Compound & Space group & Functional & Remark & Energy of formation [eV/atom] \\
\hline
orthorhombic Ta2AsP & Imm2 & PET-OMat-S (machine-learned potential) & - & -0.72 \\
orthorhombic PtCoSi2 & Pmn21 & PW91 & doubtful: it includes the strain energy of another functional's geometry & -0.52 \\
monoclinic Al2In4N4AsP & Cm & WC & doubtful: it includes the strain energy of another functional's geometry & -0.21 \\
orthorhombic MoSeTe & Pnma & DFT-LDA & - & -0.38 \\